formula	space group	case	functional	remark	result
diffusion of W along a Σ9 (221)[1-10] symmetrical tilt grain boundary in body-centred cubic Mo	-	-	r²SCAN	this method missed its lab check	segregation energy from its most stable site in bulk Mo (negative if bound) 0.01 eV
O vacancy near the o-Hf0.5Zr0.5O2(100)/a-Al2O3 interface	-	d = 2.1 Å from interface 2 into the orthorhombic Hf0.5Zr0.5O2 layer, nearest neighbours 1 Hf, 2 Zr	HSE06	one site in one model	net spin moment (charge state -2) 0.00 μB; shortest distance across the vacancy, Hf-Zr (charge state -2) 3.14 Å
SiO2-on-Si3N4 structure	-	Si atom (bonded to 1 O at 1.62 Å and 3 N at 1.75 to 1.77 Å; 3.6 Å from the defect's centre; 1.6 Å into the amorphous Si3N4 from the interface) at an N vacancy with added Cl (charge 0; 1.9 Å into the amorphous SiO2 from the interface) in a stack	PBEsol ΔSCF on HSE06 geometries	atoms' shifts narrowly missed their lab check; one small model of the interface; atoms move off their sites; the frozen core made Si's shifts 12% too large in test molecules	core-level Si 2p binding-energy shift (relative to the same atom without the defect) 0.22 eV; initial-state part of the Si 2p shift (relative to the same atom without the defect) 0.39 eV; final-state (screening) part of the Si 2p shift (relative to the same atom without the defect) -0.17 eV
Si–O bond cleavage in SiF3-OSi(OH)3 (a cluster model of SiO2) by F⁻ in aqueous solution	-	no further explicit solvent waters, etchant at 1 M, associative pathway	ωB97M-V/SMD//B3LYP-D4	this method missed its lab check; rough, as its top isn't a saddle; with so few waters the barrier may be far off	gas-phase electronic part of the Gibbs energy barrier at 25 °C 228.7 kJ/mol; continuum solvation part of the Gibbs energy barrier at 25 °C -74.7 kJ/mol; zero-point part of the Gibbs energy barrier at 25 °C -4.4 kJ/mol; thermal enthalpy part of the Gibbs energy barrier at 25 °C 4.4 kJ/mol; entropic (-TΔS) part of the Gibbs energy barrier at 25 °C -11.0 kJ/mol
amorphous multicomponent oxide with In, Ga and Zn cations in a mole ratio of 2:1:3	-	metal with a share of the trapped electrons at interstitial H (charge -1; with two electrons trapped on metals)	LAK on r²SCAN geometries	such values missed their lab check, which had only other elements; a learned potential made the glass; some sites may ionize in a larger cell; some sites aren't minima in HSE06; most sites include a lasting rearrangement of the glass; most sites are probably less stable than at charge +1	size of the quadrupole coupling C_Q of ¹¹⁵In (mean over the 7 sites where it's bonded to 5 O) 322 MHz
Si0.5Ge0.5(100)-(2×1):Cl with one Cl per dimer atom	-	O atom (in O3Ru; bonded to Ru) of reacted RuO4 (split into O2Ru (on Ge and Si), O (on Ge and Si) and O (on Si)), adsorbed at a surface density of 0.82 × 10¹⁴ per cm²	PBEsol ΔSCF on r²SCAN+rVV10 geometries	not checked against measurements; one random arrangement of the alloy; other products may be lower; less sure, as electrons probably drifted into a level that the hole pulls down	core-level O 1s binding-energy shift (relative to O bonded to Ru in gaseous RuO4) -3.18 eV
sapphire (Al2O3)	-	Re substituting for Al, total spin moment of 1 μB in the -1 charge state and 0 μB in the -2 charge state	r²SCAN	such barriers missed their lab check, and real ones can be far lower	classical capture barrier from the configuration-coordinate curves (electron capture at charge -1) 0.02 eV; Marcus capture barrier (electron capture at charge -1) 0.02 eV
wurtzite-phase AlN in which 25% of the cations are replaced by magnesium and 25% by zirconium, with the substituents filling neighboring basal cation layers one by one	-	stress-free Al24Mg12Zr12N48 supercell, coherent polarization reversal via the layered hexagonal structure	LDA	not checked against measurements	switching barrier 35.3 meV per formula unit; energy of the reversed state relative to the start, with the dopants left in place 0.0 meV per formula unit; spontaneous polarization (half the charge switched along c) 117.9 μC/cm²
Mo2C	Pbcn, orthorhombic	F in an interstitial position, a further low-energy site, F surrounded by 6 Mo and 5 C, offset 1.87 Å from the closest undisplaced Mo position	r²SCAN	-	Bader charge of F -0.83 e; Bader volume of F 8.0 Å³
phosphorus-doped R3m InGaZnO4 with a dopant concentration of 1.4×10²¹ cm⁻³ (11.1% of the zinc sites)	-	crystalline, separate Ga and Zn layers, periodic dopants (q = 0, site sym. m), undoped r2SCAN cell, w/o SOC	LAK on r²SCAN geometries	not checked against measurements; the host is distorted throughout the cell; another form is close in energy, and other methods may prefer it; the valence band edge is ill-defined	shift on doping of the lowest level into which the valence band edge splits -0.259 eV; spectral weight of the lowest level into which the valence band edge splits 16 %; shift on doping of the second-lowest level into which the valence band edge splits 0.034 eV; spectral weight of the second-lowest level into which the valence band edge splits 21 %; shift on doping of the third-lowest level into which the valence band edge splits 0.216 eV; spectral weight of the third-lowest level into which the valence band edge splits 15 %
bare anatase TiO2(101)	-	band of the Mo-O stretch of O bonded to Mo (one mode per cell) at the reacting site after the step MoO2Cl2 → MoO2Cl* + Cl*, 1.2 nm² cell	r²SCAN+rVV10	not checked against measurements; the product may have lower forms	infrared intensity (per cell, field normal to the surface) 53 km/mol
amorphous In-Zn oxide (In:Zn = 2:1)	-	O atom (bonded to 1 In and 2 Zn; to 2 In and 2 Zn without the defect; 2.11 Å from the defect) at an O vacancy holding two H (charge 0; as two H on metals; the missing O was bonded to 1 In and 2 Zn; nearest metals Zn at 2.0 Å, In at 2.1 Å, Zn at 2.3 Å, In at 3.4 Å and In at 3.4 Å)	HSE06 on r²SCAN geometries	such values missed their lab check; a learned potential made the glass	quadrupole coupling C_Q of ¹⁷O 4.72 MHz
wurtzite GaN	P63mc	Ge on Ga's site next to Mn on Ga's site, net spin 4 μB at charge +1 and 5 μB at charge 0	HSE06	-	mass-weighted displacement ΔQ between the charge states (+1/0) 1.31 amu^½ Å; largest displacement of an atom between the charge states (+1/0) 0.16 Å
zinc-blende GaP	-	Mg substituting for Ga adjacent to Mg substituting for Ga, charge -1, spin 1/2, about C2v symmetry, nucleus: Mg with 4 P at 2.45 to 2.49 Å, part of the defect, 2.49 Å from the atom with the most spin, mean of 2 alike	PBEsol on HSE06 geometries	probably depends on the cell's size; the isotropic part lacks core polarization	isotropic ²⁵Mg hyperfine coupling a 0.82 MHz; axial ²⁵Mg hyperfine coupling b (A∥ = a + 2b) -0.64 MHz
amorphous In-Ga-Zn oxide (In:Ga:Zn = 3:2:1)	-	In atom (bonded to 5 O; 3.80 Å from the defect) at an O vacancy holding one H (charge +1; as H on metal; the missing O was bonded to 1 In, 1 Ga and 2 Zn; nearest metals Ga at 1.9 Å, Zn at 2.3 Å, In at 2.5 Å, Zn at 2.6 Å and Ga at 3.2 Å)	LAK on r²SCAN geometries	such values missed their lab check, which had only other elements; a learned potential made the glass; includes a lasting rearrangement of the glass	quadrupole coupling C_Q of ¹¹⁵In 166 MHz
Ti2N	P42/mnm, tetragonal	dissolved In, element-rich limits at μi = μi(pure element) or where a vacancy formation energy reaches zero, other compounds neglected	optB86b-vdW on r²SCAN geometries	the same calculation in r2SCAN missed its lab check; this route is in doubt	equilibrium activation energy of diffusion by Ti vacancies, from its most stable site (Ti-rich) 5.10 eV; equilibrium activation energy of diffusion by Ti vacancies, from its most stable site (N-rich) 2.93 eV
B2H6 on hydroxyl-covered β-Ga2O3(010), terminal OH density 5.8 nm⁻², bridging OH density 5.8 nm⁻²	-	molecular adsorption, coverage 0.73 nm⁻²	ωB97M-V//r²SCAN+rVV10	not checked against measurements	adsorption energy (negative if bound) -0.44 eV
OH-terminated α-cristobalite SiO2(101) with 4.9 single Si-OH groups per nm²	-	band of the antisymmetric C-H stretch of CH3 bonded to N (the higher in wavenumber of 2 such; 4 modes per cell) at the reacting site after the step O-SiMe3* + SiH(NMe2)3 → O-SiH(NMe2)2* + SiMe3(NMe2) (earlier: SiMe3(NMe2) binds at O-H and loses NMe2 as HNMe2), supercell cross-section 1.6 nm²	PBEsol	not checked against measurements; the product may have lower forms	infrared intensity (per cell, field normal to the surface) 6.1 km/mol
gaseous NbCl4(OiPr)	-	name: tetrachloro(isopropoxo)niobium	ωB97M-V//ωB97X-D3(BJ)	the ion is at best metastable	change in the cation's energy on relaxing from the neutral's geometry -1.03 eV
MoN	Pnma, orthorhombic	Rh in an interstitial position	r²SCAN	-	Bader charge of Rh 0.12 e; magnetic moment of Rh 0 μB; relaxation volume 20.3 Å³; shortest Rh-N distance 1.91 Å; shortest Rh-Mo distance 2.42 Å
reaction Ru(Me-amd)2(CO)2* → Ru(Me-amd)(CO)2* + Me-amd* on Ru(0001) precovered with 13.2 Al per nm²	-	1.59 nm² cell, Me-amd: N,N'-dimethylacetamidinate	rev-vdW-DF2	the surface itself rearranges; the search may have missed a lower arrangement of the layer; DFT didn't follow the whole path	Ru-N distance in the transition state (breaking bond) 2.82 Å; magnitude of the transition state's imaginary frequency (rigid slab) 44 cm-1; net Bader charge on the adsorbate in the transition state -2.55 e
ZB GaAs	-	Pd substituting for Ga, total spin moment of 2 μB in the +1 charge state and 3 μB in the 0 charge state	HISS	the spin is unsure; such values missed their lab check	vertical emission energy if radiative (electron capture at charge +1) 1.55 eV; vertical photoionization energy (hole release from charge +1) 0.17 eV
Al2O3 on SiO2 (both amorphous)	-	O atom (bonded to 3 Al at 1.77 to 1.85 Å; 2.0 Å from the defect's centre; 1.6 Å into the amorphous Al2O3 from the interface) at an O vacancy with added 2 H (charge +2; 3.0 Å into the amorphous Al2O3 from the interface) in a stack	HSE06 ΔSCF	atoms' shifts narrowly missed their lab check; one small model of the interface	core-level O 1s binding-energy shift (relative to the same atom without the defect) 2.11 eV
monolayer NbOCl2 (NbOI2 type)	-	at -1% biaxial strain, uniform polarization reversal at fixed lattice, at the transition state	r²SCAN+rVV10	not checked against measurements	shortest Nb-O distance (Nb with 6 neighbors) 1.85 Å; longest Nb-O distance (Nb with 6 neighbors) 1.98 Å; shortest Nb-Cl distance (Nb with 6 neighbors) 2.44 Å; longest Nb-Cl distance (Nb with 6 neighbors) 2.52 Å
amorphous oxide of In and Zn in the atomic ratio 5:1	-	O atom (bonded to 4 In; 3.53 Å from the defect) at an O vacancy holding one H (charge +1; as H on metal; the missing O was bonded to 3 In; nearest metals In at 2.1 Å, In at 2.3 Å, In at 2.4 Å, Zn at 3.1 Å and In at 3.8 Å)	r²SCAN	not checked against measurements; a learned potential made the glass; without the cell's charged background, about 0.2 eV higher per unit of positive charge; with the core hole its sign may differ	initial-state O 1s binding-energy shift (relative to its element's mean in the defect-free film) 0.23 eV; initial-state O 1s binding-energy shift (relative to the same atom without the defect) 0.20 eV
wurtzite AlN with In on 4.17% of the cation sites and Lu on 4.17% of the cation sites	-	stress-free, one quasi-random Al44In2Lu2N48 cell, lowest unconstrained path found for polarization reversal in 48 formula units	r²SCAN+rVV10	not checked against measurements	switching barrier 85.1 meV per formula unit
amorphous oxide of In and Zn in the atomic ratio 1:2	-	O atom (bonded to 3 In and 2 Zn at 2.15 to 2.53 Å), non-defective cell, melt-quench realization 7	LAK on r²SCAN geometries	such values missed their lab check; a learned potential made the glass	quadrupole coupling C_Q of ¹⁷O -1.53 MHz
reaction SiH3N(CH3)2* → SiH2N(CH3)2* + H* on Si-terminated CoSi2(111) precovered with 2.7 Me-amd per nm²	-	1.49 nm² cell, Me-amd: N,N'-dimethylacetamidinate	harmonic transition-state theory on rev-vdW-DF2	this method missed its lab check on clean surfaces' barriers; an adsorbed state may be short-lived; the layer has a lower arrangement that the search missed; may be too fast, as any rise to the separated fragments isn't counted	log10 of the forward rate constant in s⁻¹ (200 °C) 4.9; log10 of the forward rate constant in s⁻¹ (300 °C) 6.1; log10 of the forward rate constant in s⁻¹ (400 °C) 6.9
HfSiO4	I41/amd	Ti on Hf's site next to a vacancy of Si, charge -3, spin 1/2, about Cs symmetry, nucleus: Hf with 8 O at 1.92 to 2.36 Å, 4.5 Å from the atom with the most spin	HSE06	the isotropic part lacks core polarization	isotropic ¹⁷⁷Hf hyperfine coupling a 4.72 MHz; axial ¹⁷⁷Hf hyperfine coupling b (A∥ = a + 2b) 0.55 MHz
SiI3N(CH3)2* → N(CH3)2* + SiI3* on HfSi(210) (Si-term., b < c < a)	-	-	harmonic transition-state theory on rev-vdW-DF2	this method missed its lab check on barriers; it probably has a faster way to split; only an estimate, as no saddle converged	log10 of the reaction probability per collision from the gas (300 °C) 0.0
amorphous multicomponent oxide with In, Ga and Zn cations in a mole ratio of 4:1:1	-	In atom (bonded to 6 O at 2.12 to 2.28 Å) (the lower in coupling of 2 such), non-defective cell, melt-quench realization 6	r²SCAN with semicore states	such values missed their lab check, which had only other elements; a learned potential made the glass	quadrupole coupling C_Q of ¹¹⁵In 164 MHz
Cl-passivated 2×1 Ge(100) surface with each dimer atom capped by a single Cl	-	one impact of a neutral 50 eV Ar atom, incidence angle 0° from the normal, aiming point displaced 0.1 Å from the centre of the widest gap between the outermost atoms, closest approach of the incident line 0.09 Å to Ge 2.6 Å down and 1.91 Å to Ge 4.0 Å down from the top, substrate temperature 0 K, depths taken below the uppermost host atom, with negative values above it	r²SCAN molecular dynamics	the slab is thin for this impact; one trajectory, not a mean	depth of the projectile (at 26.1 fs) -0.60 Å; depth of the projectile (at 30.3 fs) 0.05 Å; depth of the projectile (at 41.2 fs) 1.37 Å; depth of the projectile (at 88.9 fs) -0.47 Å; depth of the projectile (at 131 fs) -2.33 Å; depth of the projectile (at 174.7 fs) -4.26 Å